Computed values

According to r²SCAN, the lanthanum arsenide La4As3 in I-43d, cubic has a degree of elongation of the equilibrium particle shape of 1, an equilibrium morphology flatness of 1, a weighted surface energy of the Wulff shape of 0.92 J/m2, an energy of formation for a particle 5 nanometres in size of -1.336 eV/atom, a Wulff shape sphericity Ψ of 0.97 and an area fraction of {100} facets in the Wulff shape of 11.8 %.
At the r2SCAN+D4 level, La2PI2 in P-3m1, trigonal shows a degree of elongation of the equilibrium particle shape of 1, an equilibrium morphology flatness of 6.01, a largest {hkl} Wulff area fraction of 73 % and an energy of formation for a particle 5 nanometres in size of -1.751 eV/atom.
At the r2SCAN+rVV10 level, the strontium zinc oxide SrZnO2 in Pnma, orthorhombic shows a degree of elongation of the equilibrium particle shape of 1.02, an equilibrium morphology flatness of 1.022, a largest {hkl} Wulff area fraction of 38 %, a weighted surface energy of the Wulff shape of 1.12 J/m2, an energy of formation for a particle 5 nanometres in size of -2.253 eV/atom and a Wulff shape sphericity Ψ of 0.91.
According to r²SCAN, YAM (Y4Al2O9) has a degree of elongation of the equilibrium particle shape of 1.18, an equilibrium morphology flatness of 1.14, a largest {hkl} Wulff area fraction of 60 %, a weighted surface energy of the Wulff shape of 1.201 J/m2, an energy of formation for a particle 5 nanometres in size of -3.554 eV/atom and a Wulff shape sphericity Ψ of 0.86.
At the r²SCAN level, Sc3TcGa2 in Cmmm shows a degree of elongation of the equilibrium particle shape of 1.03, an equilibrium morphology flatness of 1.23, a largest {hkl} Wulff area fraction of 25 %, a weighted surface energy of the Wulff shape of 1.54 J/m2, an energy of formation for a particle 5 nanometres in size of -0.368 eV/atom and a Wulff shape sphericity Ψ of 0.94.
According to r²SCAN, the Fe-Zn compound FeZn2 in Cmcm, orthorhombic has a degree of elongation of the equilibrium particle shape of 1.07, an equilibrium morphology flatness of 1.15, a largest {hkl} Wulff area fraction of 25 %, a weighted surface energy of the Wulff shape of 1.359 J/m2, an energy of formation for a particle 5 nanometres in size of 0.122 eV/atom and a Wulff shape sphericity Ψ of 0.93.
At the r²SCAN level, ScZr2N3 in Immm shows a degree of elongation of the equilibrium particle shape of 1.02, an equilibrium morphology flatness of 1, a weighted surface energy of the Wulff shape of 1.57 J/m2, an energy of formation for a particle 5 nanometres in size of -1.880 eV/atom and a Wulff shape sphericity Ψ of 0.81.
At the r2SCAN+rVV10 level, the titanium telluride Ti3Te4 in C2/m, monoclinic shows a degree of elongation of the equilibrium particle shape of 1.03, an equilibrium morphology flatness of 1.7, a largest {hkl} Wulff area fraction of 45 %, a weighted surface energy of the Wulff shape of 0.562 J/m2 and an energy of formation for a particle 5 nanometres in size of -0.751 eV/atom.
According to r²SCAN, Y6Te2S3 in C2/m, monoclinic has a degree of elongation of the equilibrium particle shape of 1.01, an equilibrium morphology flatness of 1.01, a largest {hkl} Wulff area fraction of 65 %, a weighted surface energy of the Wulff shape of 0.602 J/m2, an energy of formation for a particle 5 nanometres in size of -1.607 eV/atom and a Wulff shape sphericity Ψ of 0.81.
At the r²SCAN level, the Mn-Au compound Mn2Au5 in C2/m, monoclinic shows a degree of elongation of the equilibrium particle shape of 1.02, an equilibrium morphology flatness of 1.01, a weighted surface energy of the Wulff shape of 1.139 J/m2, an energy of formation for a particle 5 nanometres in size of -0.102 eV/atom and a Wulff shape sphericity Ψ of 0.93.
At the r2SCAN+rVV10 level, Bi3AsSe3 in P21/m shows a degree of elongation of the equilibrium particle shape of 1.68, an equilibrium morphology flatness of 1.096, a largest {hkl} Wulff area fraction of 38 %, a weighted surface energy of the Wulff shape of 0.31 J/m2, an energy of formation for a particle 5 nanometres in size of -0.188 eV/atom and a Wulff shape sphericity Ψ of 0.86.
At the r²SCAN level, the Ti-Al compound Ti3Al5 in Cmmm, orthorhombic shows a degree of elongation of the equilibrium particle shape of 1.084, an equilibrium morphology flatness of 1.01, a weighted surface energy of the Wulff shape of 1.62 J/m2, an energy of formation for a particle 5 nanometres in size of -0.217 eV/atom and a Wulff shape sphericity Ψ of 0.92.